Computed values

crystal  space group  method  result  experiment
sodium tungsten phosphide (NaW2P3)  P63/mmc, #194  PBE  net spin moment 0.00 μB per atom  -
bismuth oxyfluoride (BiOF)  P-43m, #215  PBEsol  density ρ 8.98 g cm⁻³  BiOF (zavaritskite, P4/nmm): density = 9.21 g/cm³ (from X-ray cell)